At the DFT (r2SCAN) level, a (100)-oriented Cs2OsCl5Br surface in I4mm, #107 (3.6 Å film) shows an average nearest-neighbor distance ⟨dNN⟩ of 2.616 Å, a film thickness (nucleus to nucleus) of 3.327 Å and a minimum atomic pair distance r_min of 2.346 Å.
According to DFT (r2SCAN), a (100)-oriented MgLu2Ge2 surface in P4/mbm, #127 (10.6 Å film) has an average nearest-neighbor distance ⟨dNN⟩ of 2.721 Å, a film thickness (nucleus to nucleus) of 9.361 Å and a minimum atomic pair distance r_min of 2.529 Å.
According to hybrid DFT (HSE06), a (010)-oriented Hg3Zn2SeTe4 surface in Imm2, #44 (6.6 Å film) has an average nearest-neighbor distance ⟨dNN⟩ of 2.661 Å, a film thickness (nucleus to nucleus) of 4.997 Å and a minimum atomic pair distance r_min of 2.499 Å.
At the HSE06+D3 level, a free-standing 2D crystal of Sn2GeS2Se4 in C2/m, #12 (1 layer) shows an average nearest-neighbor distance ⟨dNN⟩ of 2.565 Å, a thickness between the outermost atoms of 3.078 Å, an a-axis lattice constant of 3.682 Å and a b lattice parameter of 19.15 Å.
At the hybrid DFT (HSE06) level, a (110)-oriented Ga2Si2O7 surface in C2/m, #12 (14.5 Å film) shows an average nearest-neighbor distance ⟨dNN⟩ of 1.676 Å, a film thickness (nucleus to nucleus) of 13.84 Å and a minimum atomic pair distance r_min of 1.583 Å.
According to DFT (PBEsol), a (10-10) film of ZrTiMn4 (about 12 Å thick, with Cr for the outermost Mn) has an average nearest-neighbor distance ⟨dNN⟩ of 2.406 Å, a thickness between the outermost atoms of 11.33 Å and a nearest-neighbour distance from a substitution site to the rest of the slab of 2.123 Å.
At the DFT (r2SCAN) level, the (110) surface of Rh5Cu in C2/m (13.6 Å film) shows an average nearest-neighbor distance ⟨dNN⟩ of 2.595 Å, a film thickness (nucleus to nucleus) of 12.29 Å and a minimum atomic pair distance r_min of 2.536 Å.
At the hybrid DFT (HSE06) level, a (100)-oriented ZnSb2 surface in P43212, #96 (8.9 Å film) shows an average nearest-neighbor distance ⟨dNN⟩ of 2.665 Å, a film thickness (nucleus to nucleus) of 8.357 Å and a minimum atomic pair distance r_min of 2.637 Å.
According to DFT (r2SCAN), a (100)-oriented CaRhPtGa2 surface in P4/nmm, #129 (6.4 Å film) has an average nearest-neighbor distance ⟨dNN⟩ of 2.562 Å, a film thickness (nucleus to nucleus) of 4.518 Å and a minimum atomic pair distance r_min of 2.400 Å.
At the DFT (r2SCAN) level, the (010) surface of LaY2Ni4Zn2 in C2/m (4.1 Å film) shows an average nearest-neighbor distance ⟨dNN⟩ of 2.500 Å, a film thickness (nucleus to nucleus) of 2.746 Å and a minimum atomic pair distance r_min of 2.410 Å.
According to DFT (r2SCAN), the (110) surface of Co3Ga2Al in P4/mmm (4.0 Å film) has an average nearest-neighbor distance ⟨dNN⟩ of 2.455 Å, a film thickness (nucleus to nucleus) of 2.448 Å and a minimum atomic pair distance r_min of 2.448 Å.
At the DFT (r2SCAN) level, the (100) surface of HfTi2Al2 in P4/mbm (14.7 Å film) shows an average nearest-neighbor distance ⟨dNN⟩ of 2.686 Å, a film thickness (nucleus to nucleus) of 13.50 Å and a minimum atomic pair distance r_min of 2.580 Å.
According to DFT (PBEsol), a (101)-oriented film of Ag2In (about 8 Å thick ({610} on the underlying cubic axes), with Bi for the outermost In) has an average nearest-neighbor distance ⟨dNN⟩ of 2.861 Å, a thickness between the outermost atoms of 7.700 Å and a nearest-neighbour distance from a substitution site to the rest of the slab of 2.905 Å.
According to DFT (PBEsol), a (110)-oriented film of Rb3Bi (about 10 Å thick, with Na for the outermost Rb) has an average nearest-neighbor distance ⟨dNN⟩ of 3.577 Å, a thickness between the outermost atoms of 6.341 Å and a nearest-neighbour distance from a substitution site to the rest of the slab of 3.542 Å.
According to DFT (PBEsol), a (001)-oriented MnFeGe surface in Pnma, #62 (11.2 Å film) has an average nearest-neighbor distance ⟨dNN⟩ of 2.406 Å, a film thickness (nucleus to nucleus) of 9.814 Å and a minimum atomic pair distance r_min of 2.345 Å.
According to DFT (r2SCAN), a (101)-oriented La5Ag4Al surface in P4/mmm, #123 (11.0 Å film) has an average nearest-neighbor distance ⟨dNN⟩ of 3.131 Å, a film thickness (nucleus to nucleus) of 10.63 Å and a minimum atomic pair distance r_min of 2.952 Å.